Within detailed balance with unit sticking on rev-vdW-DF2, Al(Me-amd)Cl2 on the Al-terminated Ni2Al3(10-11) surface (Me-amd: N,N'-dimethylacetamidinate) (remark: this method missed its lab check on binding energies) is found to have a log10 of the rate constant for desorption in s⁻¹ at 200 °C of -6.9, a log10 of the rate constant for desorption in s⁻¹ at 300 °C of -1.9 and a log10 of the rate constant for desorption in s⁻¹ at 400 °C of 1.6.